[DFT-PBEsol] ordered Ga0.6Al0.4P0.4Sb0.6 (space group Cm), (010) facet, 6.2 Å film: vacuum work function = 5.0 eV
[DFT (r2SCAN)] hcp elemental erbium, (0001) facet, 8.6 Å film (remark: doubtful): vacuum work function = 3.6 eV; vs measured: Er (A3 (hcp), P63/mmc): work function 3.12 eV (thermionic)
[WC] La3MnGa3Ge2 (space group P-62m), (10-10) facet, 18.7 Å film (remark: not the ground state): vacuum work function = 2.4 eV
[vdW-DF2] SrAu6Si (space group R-3m), (10-10) facet, 5.8 Å film: vacuum work function = 4.4 eV
[DFT (r2SCAN)] Sc4InGeC2 (space group P-6m2), (11-20) facet, 4.9 Å film: vacuum work function = 3.1 eV
[DFT (r2SCAN)] Ni2B (dinickel boride) (space group Pnma), (001) facet, 9.3 Å film: vacuum work function = 4.8 eV
[hybrid DFT (HSE06)] Ag2In3Bi (space group Fmm2), (110) surface, 7.4 Å film: vacuum work function = 3.8 eV
[DFT (LDA)] Zr4In2N (space group I4_1/amd), (101) facet, 8.7 Å film: vacuum work function = 3.7 eV
[optB88-vdW] Zr3Ir2PdAl3 (space group P-62m), (10-10) surface, 6.2 Å film: vacuum work function = 3.4 eV
[hybrid DFT (HSE06)] Y5Ir2, (001) slab, about 7 Å thick, with Co for the outermost Ir: vacuum work function = 3.0 eV
[vdW-DF3-opt2] MgYScAl (space group F-43m), (110) facet, 5.0 Å film: vacuum work function = 3.7 eV
[hybrid DFT (HSE06)] TaNb2W2Mo, (100) slab, about 10 Å thick (on the ordered crystal's own axes): vacuum work function = 3.8 eV
[HISS] TiCoNiZn (space group F-43m), (110) facet, 8.1 Å film: vacuum work function = 4.4 eV
[HISS] Ru4NiSi5 (space group C2/m), (100) surface, 5.9 Å film: vacuum work function = 4.8 eV
[DFT-PBEsol] Rh2Co3 (space group R-3m), (11-20) surface, 10.3 Å film: vacuum work function = 4.5 eV
[DFT-PBEsol] RhAl4Ge (space group I4_1/amd), (110) facet, 4.2 Å film: vacuum work function = 4.6 eV
[HSE12s] Sc4PdIn3, (110) slab, about 9 Å thick (on the ordered crystal's own axes), with Tl for the outermost In: vacuum work function = 3.7 eV
[r²SCAN+SOC] Ba4MgIn (space group P4/mmm), (110) facet, 9.0 Å film: vacuum work function = 2.6 eV
[DFT (r2SCAN)] Ca4Ag2InGa (space group R-3m), (11-20) surface, 10.4 Å film: vacuum work function = 3.2 eV
[DFT (r2SCAN)] GeSb2Te4 (GST-124) (space group R-3m), (10-11) facet, 3.7 Å film: vacuum work function = 5.0 eV
[DFT-PBEsol] Ti5WRu6 (space group Immm), (001) surface, 6.5 Å film: vacuum work function = 4.6 eV
[DFT-PBEsol] MgY3N, (10-10) film, about 8 Å thick ({211} on the underlying cubic axes), with Sc for the outermost Y: vacuum work function = 3.1 eV
[r²SCAN+SOC] BaPd2Ga (space group Pmmn), (100) facet, 8.7 Å film: vacuum work function = 3.0 eV
[DFT (LDA)] Nb2Cu, (001) slab, about 9 Å thick: vacuum work function = 4.0 eV